Pca2₁ Hf0.5Zr0.5O2 with 6.25% Gd on cation sites, compensated by vacancies on 1.56% of O sites, ε = +3% (biaxial), (111) film, Hf15Zr15Gd2O63 SQS supercell, uniform P reversal, oxygen moving across the cation planes via a Pbcm structure by r2SCAN+rVV10 (remark: this method missed its lab check; real films switch at far lower fields) -> intrinsic Ec from the steepest slope of the path (forward) 18.9 MV/cm, Ec,int from the path's maximum slope, backward direction 17.1 MV/cm
asymmetric 52.2° grain boundary (3 -4 0)/(2 -11 10) (Σ75) in L12 Al3Sc by LAK + Landauer transport (remark: the same calculation in r2SCAN missed its lab check on pure metals' clean boundaries) -> AR 1.98 fΩ m², average electron reflection coefficient, incident from the (3 -4 0) grain 53.1 %, average electron reflection coefficient, incident from the (2 -11 10) grain 53.0 %, area-normalized Landauer conductance 0.2683 ×10¹⁵ S/m²
EtSH adsorbed on α-cristobalite SiO2(101) with 4.9 Si-CH3 per nm², coverage 0.61 × 10¹⁴ cm⁻², molecular state by r2SCAN+rVV10 -> net QTAIM charge of the adsorbate 0.01 e, E_vac(after adsorption) − E_vac(before adsorption) 0.01 eV
aqueous half-reaction [RuF2(OH)2(H2O)2] + e⁻ ⇌ [RuF2(OH)2(H2O)2]⁻ by r2SCAN-D4/SMD//B3LYP-D4 with no outer waters and a literature proton hydration energy (remark: the same calculation in ωB97M-V/SMD missed its lab check; the method's mean absolute error on like measurements is 0.26 V) -> E° vs SHE -0.54 V
thermal ALD recipe for RhAl with RhCl3 dosed before Al(CH3CH(CH2)CH3)3 on (110)-oriented, Al/Rh-terminated RhAl, doses: 10 Pa for 2 s then 100 Pa for 10 s, with 5 s purges by a mean-field microkinetic model on optB88-vdW//rev-vdW-DF2 (worse than guessing on published processes) (remark: this model missed its lab check; growth from the precursor alone may be false; saturation is unsure, as dense layers rebuild the surface; unlimited, CVD-like growth from an endless supply of gas, off the film's composition, with solid C favoured; the co-reactant alone keeps depositing its own metal) -> net growth per cycle (GPC) of Al at 300 °C 120 atoms/nm², net growth per cycle (GPC) of Rh at 300 °C 78 atoms/nm², net growth per cycle (GPC) of Al at 400 °C 4200 atoms/nm², net growth per cycle (GPC) of Rh at 400 °C 2200 atoms/nm²
elementary step *NH3 + *Cl → *NH2 + *HCl on the Si-terminated (011) surface of IrSi (b < a < c setting) by optB88-vdW//rev-vdW-DF2 (remark: the same calculation in rev-vdW-DF2 missed its lab check) -> reaction barrier referenced to the separately adsorbed reactants 1.34 eV
the C11b WSi2(110) / 15.5 O atoms per nm² / C11b WSi2(110) junction, listed from the bottom up, close-packed rows parallel by r2SCAN + Landauer transport (remark: this method missed its lab check on sharp joins of pure metals; an idealized interface; sensitive to the cell, as the crystal has few channels; a lower structure may exist) -> AR 93.5 fΩ m², average reflection probability R 92.3 %, area-normalized Landauer conductance 0.009880 ×10¹⁵ S/m²
pristine Cu(100), ordered monolayer of the carboxylic acid C12H24O2 (R-COOH → RCOO* + ½ H2, R = undecyl), molecules packed at 5.26 per nm², 2 to a cell by optB88-vdW on rev-vdW-DF2 geometries (remark: this kind of calculation missed its lab check; such changes were mostly too negative; noisy by about 0.05 eV) -> work function shift relative to the uncoated surface -0.86 eV
AlEt3 adsorbed on bare Si0.5Ge0.5(100), with buckled dimers (p(2×2)), coverage 0.82 × 10¹⁴ cm⁻², molecular state by r2SCAN+rVV10 in VASP (remark: this method missed its lab check; one random arrangement of the alloy; counts from the monomer, though the vapour can be largely dimers; at best metastable, as a reacted form is lower in r2SCAN+rVV10) -> Ead (negative values indicate attraction to the surface) -1.41 eV
bare Mo(110) surface, reaction Mo-[C3H7Si]* + MoCl5 → Mo-MoCl4* + [C3H7Si]Cl at a full inhibitor layer of trichloro(propyl)silane (bound by Si(nPr)Cl3 → SiC3H7* + 3 Cl*; 2.0 per nm²), 1.54 nm² slab cell, gas phase at 10 Pa by transition-state theory on rev-vdW-DF2//r2SCAN+rVV10 (remark: not checked against measurements; a higher saddle may lie on the way; from a constrained structure, not a true saddle; with estimated vibrations) -> Arrhenius activation energy of the surface reaction starting from the adsorbed state at 400 °C 1.11 eV, log10[k(400 °C)/s⁻¹] for the adsorbed precursor state reacting 4.9, log10 of the forward turnover frequency in s⁻¹ at 400 °C, neglecting the reverse reaction 2.8
4H-silicon carbide, N_C–F_i center, minimum-energy configuration at every charge state by hybrid DFT (HSE06) (remark: not checked against measurements) -> defect relaxation volume for q = 0 5.7 Å3, biaxial strain coefficient of the formation energy, (001) plane, tensile strain positive, charge state q = 0 -156 meV/%, dE_f/dε for uniaxial stress ∥ [100] (ε > 0 in tension, q = 0, min. over orientations) -67 meV/%, strain derivative of the defect formation energy for uniaxial stress along [100] (tensile strain positive), charge state 0, maximum over defect orientations -59 meV/%
amorphous HfO2 surface bearing 6.7 OH groups per nm², reaction [I]* + Hf(NMe2)4 → NMe2* + [I]Hf(NMe2)3 (Hf(NMe2)4 = tetrakis(dimethylamido)hafnium) at a full inhibitor layer of iodoethane (bound by EtI → C2H5* + I*; 1.7 per nm²), 1.19 nm² slab cell, gas phase at 10 Pa by transition-state theory on HSE06-D3(BJ)//r2SCAN+rVV10 (remark: not checked against measurements; crowded by its periodic images; from a constrained structure, not a true saddle; one patch of a glass that a learned potential made; other bonds change too; the adsorbed product is only the whole precursor, with a bridging ligand; the constraint may raise the top; with estimated vibrations) -> log10 of the net rate per site in s⁻¹ at 150 °C, ignoring competing reactions -4.9, log10 of the net rate per site in s⁻¹ at 250 °C, ignoring competing reactions -5.4, log10 of the net rate per site in s⁻¹ at 350 °C, ignoring competing reactions -5.8